BaAu3Si (No. 221) by DFT-PBEsol → density of states N(E) averaged over approximately E_F ± 0.2 eV 0.339 states/eV per atom, isotropic shear modulus μ (Hill approximation) 15.49 GPa, E_VRH 43.50 GPa, direction-averaged ω_p 6.066 eV, directionally averaged resistivity–mean free path product 13.62 10⁻¹⁶ Ω m², energy difference ΔE with respect to the I4mm phase 85.59 meV atom⁻¹
YVO4 (No. 125) by HSE12 (remark: doubtful: it includes the strain energy of another functional's geometry) → energy difference ΔE with respect to the I41/amd phase 101.3 meV atom⁻¹
AlPd2 (No. 139), on the lattice of AlAu2 by hybrid DFT (HSE06) → calculated energy band gap 0.00 eV
Ca2ZnCd3Ga2Al2 (No. 5), +1.5% shear strain between [001] and [010] by DFT (LDA) → calculated energy band gap 0.00 eV
IrPtSn4 (No. 123), -0.8% biaxial strain in the (001) plane by SG4 → softest optical mode frequency at q = 0 (negative if unstable) 89.95 cm^-1
MAX-phase Ta2GaC, +2.4% uniaxial strain along [1-100], other dimensions held by DFT (r2SCAN) → mean nearest-neighbour distance 2.342 Å, d_min(Ta–first shell) 2.183 Å, first-shell Ta bond distance (max.) 2.203 Å
YLu3Al4 (Im-3m) by DFT (r2SCAN) → formation energy -0.43 eV per atom
In2Ga2BAs5 (I-4m2), +4.5% uniaxial strain along [110], other dimensions held by DFT (r2SCAN) → softest optical mode frequency at q = 0 (negative if unstable) 45.34 cm^-1